[GGA-PBE] Mo3S4Se2, sheet, in-plane ε_xx = ε_yy = +0.5% (remark: doubtful): electron affinity = 4.23 eV